First-principles data

amorphous In-Ga-Zn-O (In:Ga:Zn = 2:1:2), O atom (bonded to 3 In; 3.70 Å from the defect) at interstitial H (charge -1; as a hydroxyl; nearest metals Zn at 2.6 Å, In at 2.7 Å, In at 2.7 Å, Zn at 2.9 Å and In at 2.9 Å) / r2SCAN meta-GGA (remark: not checked against measurements; a learned potential made the glass; it may ionize in a larger cell; metals trap two of the electrons, and in HSE06 such forms are almost never as stable as charge +1; without the cell's charged background, about 0.2 eV higher per unit of positive charge; with the core hole its sign may differ) / initial-state O 1s binding-energy shift (relative to its element's mean in the defect-free film) -0.51 eV / initial-state O 1s binding-energy shift (relative to the same atom without the defect) -0.13 eV
amorphous In-Ga-Zn-O (In:Ga:Zn = 5:1:3), O atom (bonded to 1 In, 1 Ga and 2 Zn at 1.99 to 2.10 Å), quenched structure 3, no defects / LAK on r2SCAN geometries (remark: such values missed their lab check; a learned potential made the glass; the sign means little, as η is near 1) / quadrupole coupling C_Q of ¹⁷O -2.14 MHz
amorphous InGaZnO₄ with a low mass density of 5.53 g cm⁻³, H atom (of a hydroxyl; nearest O at 0.964 and 2.24 Å; its O has Zn at 1.94 Å (which has 4 O), Ga at 2.02 Å (5 O)) at interstitial H (charge -1; as a hydroxyl; nearest metals Zn at 2.4 Å, Zn at 2.4 Å, Ga at 2.5 Å, In at 2.9 Å and Ga at 2.9 Å) / HSE06 on r2SCAN geometries (remark: such values missed their lab check, which had only other elements; a learned potential made the glass; metals trap two of the electrons, and in HSE06 such forms are almost never as stable as charge +1; includes a lasting rearrangement of the glass) / quadrupole coupling C_Q of ²H 0.310 MHz / field-gradient asymmetry η 0.06
Σ5 (310)[001] symmetric tilt grain boundary in fcc Ag, bicrystal model of 40 sites under tension normal to the boundary plane, in-plane strain held at zero, 0 K, min. width 4.1 Å, boundary-to-boundary distance 13 Å, 450 eV basis cutoff / RPBE (remark: not checked against measurements; usually a few % past an instability) / ideal tensile strength (the highest normal stress) 6.0 GPa
a-InGaO (In:Ga = 1:1), O atom (bonded to 1 In and 2 Ga; to 2 In and 2 Ga without the defect; 2.29 Å from the defect) at an O vacancy (charge 0; the missing O was bonded to 1 In and 2 Ga; nearest metals Ga at 1.6 Å, In at 1.6 Å, Ga at 2.7 Å, Ga at 3.0 Å and In at 3.2 Å) / LAK on r2SCAN geometries (remark: such values missed their lab check; a learned potential made the glass; the sign means little, as η is near 1) / quadrupole coupling C_Q of ¹⁷O 3.22 MHz
monoclinic hafnium oxide, C–H defect pair (C_O–Hᵢ), O site in a shell of 3 Hf, mean radius 2.08 Å, charge states +2 and +1 with net moments of 1 μB and 0 μB respectively / HISS (remark: it has rearranged away from the named sites; one charge is never the lowest (negative U); such values missed their lab check) / relaxation energy (charge +2, from the geometry of charge +1) 1.24 eV / Huang Rhys factor (charge +2, from the geometry of charge +1) 29 / effective phonon energy (charge +2, along the +2/+1 configuration coordinate) 38 meV / relaxation energy (charge +1, from the geometry of charge +2) 1.21 eV / Huang Rhys factor (charge +1, from the geometry of charge +2) 29 / effective phonon energy (charge +1, along the +2/+1 configuration coordinate) 36 meV
bare Mo(110) surface, reaction Ru(dmbd)(CO)3 → Ru(CO)3* + dmbd* (Ru(dmbd)(CO)3 = tricarbonyl(2,3-dimethylbutadiene)ruthenium), at a gas pressure of 10 Pa, in a 1.12 nm² simulation cell / transition-state theory on r2SCAN+rVV10 (remark: this method missed its lab check on sticking probabilities; from a constrained structure, not a true saddle; with estimated vibrations) / log10 of the net rate per site in s⁻¹, ignoring competing reactions (150 °C) 2.1 / log10 of the net rate per site in s⁻¹, ignoring competing reactions (250 °C) 3.9 / log10 of the net rate per site in s⁻¹, ignoring competing reactions (350 °C) 4.0 / log10 of the net rate per site in s⁻¹, ignoring competing reactions (450 °C) 3.9
gas-phase reaction Ru(cymene) + Si(OH)(NH2)3 → RuH(OSi(NH2)3)(cymene), second reactant: a molecular model of a silanol on nitride; surface modeled: silicon nitride; cymene: p-cymene / transition-state theory with Eckart tunneling on ωB97M-V//ωB97X-D3(BJ) (ωB97X-V for some structures) (remark: not checked against measurements; another of the model's groups binds in the highest saddle, which may lie too low; needs a change of spin, so may be far slower; overstated, as the saddle lies below the reactants) / log10 of the reaction probability per collision (100 °C, singlet path, high-pressure limit) 0.0 / log10 of the reaction probability per collision (200 °C, singlet path, high-pressure limit) -0.3 / log10 of the reaction probability per collision (300 °C, singlet path, high-pressure limit) -1.4 / log10 of the reaction probability per collision (400 °C, singlet path, high-pressure limit) -2.5
gaseous GeHBr3⁺, doublet, cation of: tribromogermane / ωB97X-D3(BJ) / Hirshfeld charge on the Ge atom 0.45 e / Hirshfeld charge on the H atom 0.04 e / least positive Hirshfeld charge on one Br atom 0.08 e / most positive Hirshfeld charge on one Br atom 0.22 e / Hirshfeld spin population on the Ge atom 0.01 / Hirshfeld spin population on the H atom 0.00
aluminum nitride, Sc atom occupying an Al lattice site / DD-RSH-CAM / highest stable charge 1 e
amorphous In-Ga-Zn oxide (In:Ga:Zn = 2:1:1), In atom (bonded to 5 O at 2.02 to 2.22 Å), defect-free, quenched sample 4 / HSE06 on r2SCAN geometries (remark: such values missed their lab check, which had only other elements; a learned potential made the glass; the sign means little, as η is near 1) / quadrupole coupling C_Q of ¹¹⁵In 196 MHz
cubic copper in Fm3̄m, #225, cleavage along a (111) plane doped with In at Cu sites, 1 In per 4 primitive in-plane unit cells (planar density 4.52 × 10¹⁴ cm⁻²), electrically neutral cell, fracture plane between layers initially 2.06 Å apart / r2SCAN meta-GGA (remark: this method missed its lab check) / change in the relaxed work of separation per In atom (its segregation energy from the crystal to the new surface, negative if it embrittles) -1.34 eV / relative change in the relaxed work of separation (from the pure crystal's) -30.8 %